First-principles data

Crystal, System, Theory, Remark, ΔE‡ [eV], "Overall energy barrier (largest increase from any state to a subsequent one, including desorption) [eV]"
Ge(111) surface with each topmost Ge atom bonded to one H atom, "etch step (*Ge)GeH2F → *GeH + GeHF(g) (GeHF leaving), cell area 1.25 nm²", RPBE//r2SCAN+rVV10, r2SCAN+rVV10 missed its lab check on barriers, 1.53, 1.53